At the r²SCAN level, langasite-type Ba₃Ga₃NbSi₂O₁₄ shows a ρ of 5.03 g/cm^3, an energy above the convex hull of competing phases of -14 meV per atom and a cohesive energy per atom of 5.93 eV/atom.
At the r2SCAN+rVV10 level, Cs2MnI6 [Fm-3m] shows a ρ of 4.98 g/cm^3, a cohesive energy per atom of 2.61 eV/atom and an electronic density of states at the Fermi level N(EF) of 0.315 per eV per atom.
At the rev-vdW-DF2 level, Bi₂Po₂Te [R-3m] shows a ρ of 8.82 g/cm^3 and an energy above the convex hull of competing phases of -17 meV per atom.
At the r2SCAN+rVV10 level, CdZr(BO3)2 [R32] shows a ρ of 4.85 g/cm^3 and a cohesive energy per atom of 6.39 eV/atom.
At the r2SCAN+rVV10 level, Cs₃Mn₂GeCl₉ [P-3m1] shows a ρ of 3.69 g/cm^3, an energy above the convex hull of competing phases of 15 meV per atom and a cohesive energy per atom of 3.55 eV/atom.
According to r2SCAN+rVV10, Cs₂InTe₂Se₂ [P-4m2] has a ρ of 5.16 g/cm^3, an energy above the convex hull of competing phases of 72 meV per atom, a cohesive energy per atom of 3.01 eV/atom and an electronic density of states at the Fermi level N(EF) of 0.18 per eV per atom.
According to r²SCAN, SrBe₃P₃ [Pm-3n] has a ρ of 2.98 g/cm^3, an energy above the convex hull of competing phases of 88 meV per atom and an electronic density of states at the Fermi level N(EF) of 0.13 per eV per atom.
At the r2SCAN+rVV10 level, Hg3CdAs2I2 [Pmc21] shows a ρ of 7.09 g/cm^3, an energy above the convex hull of competing phases of 30 meV per atom and a cohesive energy per atom of 1.81 eV/atom.